Al$_2$InN$_2$As (#156), (11-20) surface, 3.5 Å film
functional: PBEsol
avg. NN distance r$_{NN}$: 1.943 angstrom
film thickness (nucleus to nucleus): 2.920 angstrom
smallest interatomic separation: 1.797 angstrom

Si$_5$C$_4$Ge (#82)
functional: PBEsol
theoretical largest energy gap near the Fermi level: 0.824 eV
theoretical E$_{gap}$ (HOMO-LUMO): 0.824 eV